Calculated properties

| compound | space group | case | functional | surface formation energy [J/m^2] |
|---|---|---|---|---|
| monoclinic Zr2N2O(0 1 0) surface | C2/m | 6.4 Å thick | DFT-HSE06 | 1.30 |